formula; space group; system; theory; remark; magnetic moment [μB per atom]; measured
zinc blende SV; -; -; vdW-DF-cx; -; 1.2; -
CoMnZn₆; Fm3̄m, no. 225; -; MS-B86bl; -; 0.5; -
Hf₂NbO₈V; Cmm2, no. 35; -; LDA+U; -; 0.2; -
FeMn₂Nb; P4/mmm, no. 123; -; HSE06 hybrid DFT; -; 1.9; -
Br₆CdCrK; P312, no. 149; -; CAM-B3LYP; -; 0.3; -
Mn3FePt2; P4/mmm; -; DFT (PBEsol); -; 1.8; -
CsVCl3; P63/mmc; +0.5% biaxial strain in the (0001) plane; N12; doubtful: the run may have ended in a false, metastable or unconverged electronic or spin state; 0.5; -
Sc3CoAu2; P4/mmm; -; PBEsol+SOC; -; 0.1; -
GeNiO₃; R3̄, no. 148; -; HSE06 hybrid DFT; -; 0.0; -
C14H12CoN2O10; P-1; at 4 GPa; mTASK; -; 0.1; -
C₁₀H₂CuF₁₂O₄; P1̄, no. 2; 4 GPa; r²SCAN+D3(BJ)-ATM; -; 0.0; -
AcMnO₆Te; P3̄1m, no. 162; -; r2SCAN meta-GGA; not the ground state; 0.3; -
Ge₂IrMn₂Sc₃Sn; Amm2, no. 38; uniaxial strain ∥ [010]: +4.5%; r2SCAN meta-GGA; -; 0.8; -
Br₆CrCs₂In; Fm3̄m, no. 225; -; MVS; not the ground state; 0.3; -
Al₄Cu₅Ru; P3m1, no. 156; -; r²SCAN+rVV10; -; 0.1; -
FeIr2; P-3m1; spins up-up-down; r2SCAN meta-GGA; doubtful: the run may have ended in a false, metastable or unconverged electronic or spin state; 0.0; -
C₈H₃₂B₆CrO₂; P2₁/c, no. 14; 6 GPa; HSE06 hybrid DFT; "not the ground state; doubtful: the run may have ended in a false, metastable or unconverged electronic or spin state"; 0.0; -
MnCrB8; P2/m; -; SCAN+rVV10; -; 0.1; -
PtS₂Te₂V; P2/m, no. 10; in the NbPtS₂Te₂ lattice; vdW-DF-cx; -; 0.2; -
KLa₂MnO₅; Immm, no. 71; ↑↑↓ spin order; DFT (PBEsol); -; 0.2; -
Fe₃Re₁₃; Amm2, no. 38; -; DFT (PBEsol); doubtful; 0.2; -
NpSn₃; P4/mmm, no. 123; -; BEEF-vdW; -; 0.0; -
BCo₂; P6₃/mmc, no. 194; -; DFT (PBEsol); -; 0.5; BCo2 (Al2Cu type, I4/mcm): saturation moment per atom = 0.507 μB (bulk magnetic measurements)
Br₅IK₂Mo; I4mm, no. 107; -; DFT (PBEsol); -; 0.2; -